Calculations on S at a (11-21)[1-100] STGB in hcp Ru (substituting for Ru, 1.19 solute atoms per nm²) with DFT (r2SCAN) yield a minimum S-Ru distance of 2.38 Å, a S solute Bader net charge of -0.58 e and a normal expansion relative to the clean grain boundary of -0.01 Å.